Crystal; Space group; Method; Net magnetic moment [μB per atom]
Ba3(BO3)As; P6_3/mmc; r²SCAN+rVV10; 0.00